HgVO3 (space group P-1) by r2SCAN+rVV10 → incompressibility 52 GPa
Sr2PtIn3 (space group Cm) by r2SCAN → ΔH_f -0.71 eV/atom
BiAl2Se4 (space group P4/nnc), (110) surface by r2SCAN+rVV10 → surface energy γ 0.41 J/m^2
(110)-oriented Na2Ga7Ge surface (space group P-4m2) by r2SCAN → surface energy γ 0.61 J/m^2
Mn3Si (space group Fm-3m) by r2SCAN+DMFT at 600 K with a fixed double counting → light transmittance τ_v (metal film, thickness 10 nm, DMFT) 15 %, computed paramagnetic-state gap in the dynamical mean-field theory calculation of optical properties 0.0 eV, ratio of DMFT to DFT optical spectral weight up to 0.5 eV 65 %, DMFT absorption coefficient at 5000 nm 23.6 per μm, R(5000 nm) from DMFT 84 %; vs experiment: band gap 0 eV (metallic, no gap)
Rb5AuI4 (space group I4/mmm) by HSE06 → computed VBM–CBM gap 3.52 eV
Bi2In4S9 (space group P-3c1) by Boltzmann equation in r2SCAN → proportion of κ_L due to wave-like phonon tunnelling at room temperature (Boltzmann equation, r2SCAN) 23.05 %, κ_L,max/κ_L,min at room temperature (r2SCAN, BTE) 1.37, minimum principal component of κ_ph(300 K) from the BTE at the r²SCAN level 1.47 W m-1 K-1, mean relative phonon linewidth at room temperature (BTE, r2SCAN) 4.29 %, mean κ_lat at room temperature obtained by solving the phonon Boltzmann equation with r2SCAN force constants 1.65 W m-1 K-1
CuBeGaSe3 (space group Cm) by HSE06 → computed VBM–CBM gap 1.79 eV